{"compound": "ThCr2Si2-type Co₂LaP₂", "system": "at 6 GPa", "method": "MACE-MPA-0 (machine-learned potential)", "softest optical mode frequency at q = 0 (negative if unstable) [cm^-1]": 124.1}